Crystal  Symmetry  Case  Theory  Remark  Result
cubic Y2O3  Ia-3  B migration by the interstitial mechanism, path: the lowest for long-range travel, charge +3  DFT-HSE06  a rival form or path lies close; not checked against measurements  activation volume for migration (positive when the barrier increases with pressure) -2.4 Å^3; strain derivative of the migration barrier for biaxial strain in the (001) plane (tensile positive), minimum over orientations -76 meV/%; strain derivative of the migration barrier for biaxial strain in the (001) plane (tensile positive), maximum over orientations 85 meV/%; minimum strain derivative of the migration barrier over orientations, uniaxial stress along [110] (tensile strain positive) -43 meV/%; max. dE_m/dε over orientations (uniaxial stress ∥ [110], tensile ε > 0) 94 meV/%
gas-phase dissociative ionization e⁻ + SiF2(OSiMe3) → SiF2 + OSiMe3⁺ (rearranged) + 2 e⁻  -  -  B2GP-PLYP-D3(BJ)//ωB97X-D3(BJ)  not checked against measurements  thermochemical threshold at 0 K 9.73 eV
polar orthorhombic (Pca21) Hf0.5Zr0.5O2 with Al on 6.25% of the cation sites and compensating vacancies on 1.56% of the O sites  -  (001) film at +1% biaxial strain, one quasi-random Hf15Zr15Al2O63 cell  r2SCAN+rVV10  not checked against measurements  a-axis lattice constant 5.293 Å; lattice constant b 5.069 Å; c 5.023 Å
initially bare Cu(110), after adsorbing 8.4 I per nm²  -  reaction HI(g) → I(surface) + 1/2 H2(g), 0.72 nm² cell  r2SCAN+rVV10  this method missed its lab check; a rebuilt layer, which a real surface needn't reach  integral reaction energy at this coverage, averaged from zero coverage -1.68 eV
Al incorporated on the Si sublattice where Si-terminated CoSi₂(111) meets Ru(0001) in a coincidence lattice  -  area per solute 0.86 nm², surface cell ratio 7:13, relative rotation 5.2°, residual Ru strain 2% / 2%  DFT-PBEsol  the same calculation in r2SCAN missed its lab check; an idealized interface, with no sites tried inside the Ru; the conductor would break within itself first  solute-induced change in the work of separation per solute atom in the Rice-Wang model, solute on the Ru side after fracture (negative = embrittling) 1.79 eV
N on O's site in amorphous In-Ga-Zn oxide (In:Ga:Zn = 4:1:1)  -  at an O site originally bonded to In at 2.04 Å, In at 2.09 Å, In at 2.12 Å, Fermi level at the conduction band minimum, against ½N2 and ½O2  HISS  a learned potential made the glass; not checked against measurements, and a related check on crystals missed; one site in one model  defect formation energy, q = +1 5.97 eV; defect formation energy, q = -1 4.45 eV
the reaction SiHCl3* → SiCl3* + H* on Mo(321)  -  -  RPBE//rev-vdW-DF2  the path may rise further; it probably has a faster way to split; only an estimate, as no saddle converged; further bonds break past the saddle  activation energy (E_a) relative to the adsorbed reactant state 0.14 eV; transition-state energy relative to the gas-phase reactant 0.21 eV
HZO  Pc, no. 7  Cu atom occupying a Hf lattice site (CuHf), defect with net charge -3 in the polar orthorhombic polymorph, (001) planes occupied alternately by hafnium and zirconium  DFT-r2SCAN  -  Bader charge on a single Zr atom at 3.5 Å from the defect centre 2.65 e; Bader charge on a single Hf atom at 4.0 Å from the defect centre 2.65 e
Hf₀.₅Zr₀.₅O₂, tetragonal, S.G. P42/nmc, 6.25% of cation sites occupied by Ce  -  zero stress, one Hf₁₅Zr₁₅Ce₂O₆₄ special quasirandom structure (SQS)  HSE06 on r2SCAN+rVV10 geometries  not checked against measurements  highest occupied level relative to that of the polar Pca2_1 phase, aligned at the anions -0.19 eV; ΔE_CBM vs polar Pca21 phase (anion alignment) 0.09 eV
hydroxylated monoclinic HfO2(-111), with 2.3 terminal OH and 2.3 bridging OH per nm²  -  F atom (bonded to B, and to Hf of the surface; one of 2 alike) of intact adsorbed BF3, coverage 0.76 per nm²  r2SCAN+rVV10  -  F-B bond distance 1.45 Å; fluorine–hafnium bond distance to the surface 2.30 Å; perpendicular height above the outermost heavy atom of the adsorbate-free substrate 0.4 Å
dinickel silicide  Pnma, no. 62  off-center B on Ni's site, Ni site, Wyckoff 4c, nearest neighbor Si, d_NN = 2.29 Å  DFT-r2SCAN  a host atom left its site as it relaxed; another form has nearly the same energy  defect relaxation volume (192-site supercell) 0.6 Å^3; d_min(defect–Si) 2.02 Å; Δr(B), displacement of the defect atom from the site centre 0.96 Å; Bader net charge of the boron atom forming the defect -1.19 e
a shorted capacitor of wurtzite Al0.67Sc0.33N (0001) between Mo(110) electrodes  -  8 cation planes thick, ordered alloy with zigzag chains of the rarer cation, bcc Mo strained to fit the film, abrupt single-domain model, with 1 N added for each outermost cation at its top interface, polarized away from the top interface  TASK on r2SCAN+rVV10 geometries  the same calculation in HSE06 missed its lab check; an electrode reconstructed  n-type Schottky barrier with polarisation pointing away from the interface 2.61 eV; electron Schottky barrier height with polarization pointing toward the interface 1.68 eV; hole Schottky barrier height with polarization pointing away from the interface 1.19 eV; hole Schottky barrier height with polarization pointing toward the interface 2.11 eV
hydrogen interstitial in a-InGaZnO₄  -  -  HSE06 (relaxed in HSE06)  a learned potential made the glass; not checked against measurements; in r2SCAN it would probably ionise first at some sites  site-to-site standard deviation of the lowest H hopping barrier, metal-to-metal hops, q = -1 0.33 eV
P21/c monoclinic phase of Hf₀.₅Zr₀.₅O₂ with Ca dopants at 3.12% of cation sites and charge-neutralizing O vacancies at 1.56% of sites  -  ε_xx = ε_yy = +3% referred to the polar phase's (001) plane, this phase's own lowest-energy orientation, one SQS realization, Zr₁₆Hf₁₅CaO₆₃  r2SCAN+rVV10  not checked against measurements  shortest pseudocubic lattice parameter 5.105 Å; second-longest pseudocubic lattice parameter 5.196 Å; max(a_pc, b_pc, c_pc) 5.411 Å
aqueous-phase [Cd(NH₂OH)(OH)(H₂O)₄]+  -  octahedral, singlet, ligand bound by 1 amine N, protonated at O on N; ligand, in any protonation state: hydroxylamine  ωB97M-V/SMD//B3LYP-D4 with no outer waters  -  HOMO energy level (E_HOMO) -9.794 eV; orbital energy of the possibly diffuse LUMO 0.396 eV; implicit solvation energy -387.2 kJ/mol; dipole moment in the center-of-mass frame 15.29 D
gaseous WCl5(NEtMe)  -  name: pentachloro(ethylmethylamido)tungsten  ωB97X-D3(BJ)  -  largest chlorine–tungsten–nitrogen bond angle 176 °